Simulation summary

DFT-r2SCAN run on AgFe5NiPt3 (space group Pmm2, No. 25) (remark: doubtful: it includes the strain energy of another functional's geometry) finished: E_mix (ref. Fe5Pt4Ni and Fe5Ag4Ni, both Pmmm) = -13.02 meV per atom
DFT-PBEsol run on Fe5Ag3PtNi (space group Pmm2) (remark: doubtful: the cell and its end members may not have kept one structure) finished: E_mix (ref. Fe5Pt4Ni and Fe5Ag4Ni, both Pmmm) = -4.339 meV per atom
DFT-HSE06 run on Ag2Fe5NiPt2 (space group Pmm2, No. 25) (remark: doubtful: it includes the strain energy of another functional's geometry) finished: E_mix (ref. Fe5Pt4Ni and Fe5Ag4Ni, both Pmmm) = -18.76 meV per atom